Calculated properties

freestanding ZrO2 membrane with (011) faces and 8 cation layers, derived from the centrosymmetric Pbcn polymorph, 2 adsorbed H2O per face per 38 Å² surface unit cell, indices based on a 5.0 × 5.6 × 5.2 Å unit cell by r2SCAN+rVV10 (remark: not checked against measurements; the Pbcn crystal isn't quite a minimum; it may have no barrier to the lower form; only metastable) => mean bond length in cation layer 1 (counted from the surface, mean of both faces) 2.108 Å, mean bond length in cation layer 2 (counted from the surface, mean of both faces) 2.129 Å, mean bond length in cation layer 3 (counted from the surface, mean of both faces) 2.093 Å, mean bond length in cation layer 4 (counted from the surface, mean of both faces) 2.099 Å
a free-standing (110) film of 6 cation layers cut from tetragonal (P42/nmc) HfO2, indexed on a 3.6 × 3.6 × 5.2 Å cell, with 1 HF taken up on each face per 26 Å² cell by r2SCAN+rVV10 (remark: not checked against measurements; it may have no barrier to the lower form; only metastable) => mean bond length in cation layer 1 (counted from the surface, mean of both faces) 2.109 Å, mean bond length in cation layer 2 (counted from the surface, mean of both faces) 2.161 Å, mean bond length in cation layer 3 (counted from the surface, mean of both faces) 2.143 Å
a free-standing (010) film of 6 cation layers cut from antipolar orthorhombic (Pbca) Hf0.5Zr0.5O2, indexed on a 10.0 × 5.2 × 5.1 Å cell, Hf and Zr in alternate planes, with 2 H2O taken up on each face per 51 Å² cell by r2SCAN+rVV10 (remark: not checked against measurements; sensitive to the arrangement of H) => mean bond length in cation layer 1 (counted from the face with the higher vacuum level) 2.114 Å, mean bond length in cation layer 2 (counted from the face with the higher vacuum level) 2.137 Å, mean bond length in cation layer 3 (counted from the face with the higher vacuum level) 2.141 Å, mean bond length in cation layer 4 (counted from the face with the higher vacuum level) 2.141 Å, mean bond length in cation layer 5 (counted from the face with the higher vacuum level) 2.138 Å, mean bond length in cation layer 6 (counted from the face with the higher vacuum level) 2.113 Å
substrate-free TiO2 film (tetragonal rutile, P42/mnm) with (100) orientation and 6 layers of cations, (2×2) cell, 5 H2O(ads)/54 Å² on each side by r2SCAN+rVV10 (remark: not checked against measurements) => mean bond length in cation layer 1 (counted from the surface, mean of both faces) 1.934 Å, mean bond length in cation layer 2 (counted from the surface, mean of both faces) 1.946 Å, mean bond length in cation layer 3 (counted from the surface, mean of both faces) 1.950 Å
a free-standing (10-10) film of 6 cation layers cut from α (corundum, R-3c) Ga2O3, indexed on a 5.0 × 5.0 × 13.4 Å cell, bare by r2SCAN+rVV10 (remark: not checked against measurements) => mean bond length in cation layer 1 (counted from the surface, mean of both faces) 1.860 Å, mean bond length in cation layer 2 (counted from the surface, mean of both faces) 1.991 Å, mean bond length in cation layer 3 (counted from the surface, mean of both faces) 1.968 Å
freestanding (11-20)-oriented film of wurtzite ZnO (P63mc, 10 cation layers thick), double-sided HCl adsorption, 1 per side per 29 Å² cell by r2SCAN+rVV10 (remark: not checked against measurements) => mean bond length in cation layer 1 (counted from the surface, mean of both faces) 1.990 Å, mean bond length in cation layer 2 (counted from the surface, mean of both faces) 1.964 Å, mean bond length in cation layer 3 (counted from the surface, mean of both faces) 1.971 Å, mean bond length in cation layer 4 (counted from the surface, mean of both faces) 1.969 Å, mean bond length in cation layer 5 (counted from the surface, mean of both faces) 1.969 Å